Simulation summary

Q: What does DFT-HSE06 give for FeCoNiZnN (Pmmm, orthorhombic)?
A: The density of states within about 0.4 eV of the Fermi level is 0.205 states/eV per atom, the spin polarisation near the Fermi level is -40.31 % and the largest spin moment on one atom is 2.711 μB.

Q: What does DFT-PBEsol give for SiSe₂ (P4₁2₁2, tetragonal)?
A: The density of states within about 0.4 eV of the Fermi level is 0.210 states/eV per atom and the highest zone-centre vibration of the computed cell is 380.3 cm⁻¹.

Q: What does DFT-PBEsol give for Sr₂RuCdO₆ (C2/m, monoclinic)?
A: The density of states within about 0.4 eV of the Fermi level is 0.393 states/eV per atom, the spin polarisation near the Fermi level is 75.52 % and the largest spin moment on one atom is 1.073 μB.

Task: estimate the DFT-HSE06 result for MnFeAuC (P2/m, monoclinic).
Answer: density of states within about 0.4 eV of the Fermi level 0.335 states/eV per atom, spin polarisation near the Fermi level -3.25 % and largest spin moment on one atom 3.500 μB

Q: What does SOGGA give for Ta5Mo (P4/mmm)?
A: The density of states within about 0.4 eV of the Fermi level is 1.118 states/eV per atom.

Task: estimate the r²SCAN+SOC result for In₅GaS₈ (I-4, tetragonal) (under 4 GPa).
Answer: density of states within about 0.4 eV of the Fermi level 0.215 states/eV per atom

Q: What does AM05 give for Cd₅NiO₆ (C2/m, monoclinic)?
A: The density of states within about 0.4 eV of the Fermi level is 0.412 states/eV per atom, the spin polarisation near the Fermi level is -37.83 % and the largest spin moment on one atom is 1.525 μB.

Q: What does HISS+SOC give for Hf3MoSe5Te3 (P3m1)?
A: The density of states within about 0.4 eV of the Fermi level is 0.211 states/eV per atom.

Q: What does HSE12s+SOC give for V₆Mo₃MnCr₂ (Cmmm, orthorhombic) (uniaxial strain ∥ [010]: +1.2%)?
A: The density of states within about 0.4 eV of the Fermi level is 0.597 states/eV per atom.

Task: estimate the DFT-r2SCAN result for TiMo3S6Te2 (P3m1) (-1.5% biaxial strain in the (0001) plane).
Answer: density of states within about 0.4 eV of the Fermi level 0.156 states/eV per atom

Task: estimate the AM05 result for ScSe₂ (C2/m, monoclinic).
Answer: density of states within about 0.4 eV of the Fermi level 0.334 states/eV per atom

Task: estimate the WC result for LiPd2Cu9 (P-3m1).
Answer: density of states within about 0.4 eV of the Fermi level 0.320 states/eV per atom

Task: estimate the DFT (LDA) result for fluorite-type PtAl2 (Fm-3m) (remark: doubtful).
Answer: density of states within about 0.4 eV of the Fermi level 0.340 states/eV per atom

Q: What does DFT-r2SCAN give for ZrZnIn2 (P4/mmm)?
A: The density of states within about 0.4 eV of the Fermi level is 0.265 states/eV per atom and the highest zone-centre vibration of the computed cell is 231.4 cm⁻¹.

Q: What does DFT-HSE06 give for GeSi₅C₅Sn (P3m1, trigonal)?
A: The density of states within about 0.4 eV of the Fermi level is 0.093 states/eV per atom.

Q: What does MVS give for Si5C (P-6m2) (-2% uniaxial strain along [1-100])?
A: The density of states within about 0.4 eV of the Fermi level is 0.095 states/eV per atom.